Na2SrSnI6 (R3) by PET-OMat-S (machine-learned potential) → volume per atom 42.8 Å3/atom
CdMgSTe (#156) by PBEsol → volume per atom 28.5 Å3/atom
SnAlNaTeSe3 (#1) by PET-OMat-S (machine-learned potential) → volume per atom 32.9 Å3/atom
Na6OTe2 (#164) by SevenNet-l3i5 (machine-learned potential) → volume per atom 23.9 Å3/atom